Calculated properties

Formula	Case	Method	Remark	Result
gaseous SnMe3Br⁺	doublet, cation of: bromotrimethyltin	ωB97X-D3(BJ)	-	highest Hirshfeld spin population among the methyl ligands 0.70; Hirshfeld spin population on the Br atom 0.07
gaseous GaMe2(OMe)⁻	doublet, anion of: methoxodimethylgallium	ωB97X-D3(BJ)	the ion is at best metastable	highest Hirshfeld spin population among the methyl ligands 0.11; Hirshfeld spin population on the methoxy ligand 0.08
gaseous GaMe3(OMe2)⁺	doublet, cation of: (dimethyl ether)trimethylgallium	ωB97X-D3(BJ)	-	highest Hirshfeld spin population among the methyl ligands 0.77; Hirshfeld spin population on the dimethyl ether ligand 0.01
gaseous ZnMe2(NHMe2)⁺	doublet, cation of: (dimethylamine)dimethylzinc	ωB97X-D3(BJ)	-	highest Hirshfeld spin population among the methyl ligands 0.69; Hirshfeld spin population on the dimethylamine ligand 0.01
gaseous SiMe3(OMe)⁺	doublet, cation of: methoxytrimethylsilane	ωB97X-D3(BJ)	-	highest Hirshfeld spin population among the methyl ligands 0.63; Hirshfeld spin population on the methoxy ligand 0.15
gaseous SnMe3(NC4H8)⁻	doublet, anion of: trimethyl(pyrrolidino)tin	ωB97X-D3(BJ)	the ion is at best metastable	highest Hirshfeld spin population among the methyl ligands 0.22; Hirshfeld spin population on the pyrrolidino ligand 0.26
gaseous SnMe3(NCO)⁺	doublet, cation of: (isocyanato)trimethyltin	ωB97X-D3(BJ)	-	highest Hirshfeld spin population among the methyl ligands 0.70; Hirshfeld spin population on the isocyanato ligand 0.07